We ran r²SCAN on Cs2RbPbF6 (Fm-3m) and found that its mass density is 4.83 g/cm^3, its formation energy ΔEcp relative to the most competing phases is 45 meV/atom and its atomisation energy per atom is 3.71 eV atom⁻¹.